Calculated properties

gaseous GeMe2Cl (name: chlorodimethylgermanium) was studied in G0W0@ωB97X-D3(BJ)//ωB97X-D3(BJ) (remark: not checked against measurements), where its IE of occupied level 1, numbered from the top with degenerate levels merged equals 8.3 eV, its IE of occupied level 2, numbered from the top with degenerate levels merged equals 10.6 eV, its IE of occupied level 3, numbered from the top with degenerate levels merged equals 10.8 eV, its IE of occupied level 4, numbered from the top with degenerate levels merged equals 11.4 eV, its IE of occupied level 5, numbered from the top with degenerate levels merged equals 11.7 eV and its IE of occupied level 6, numbered from the top with degenerate levels merged equals 12.0 eV.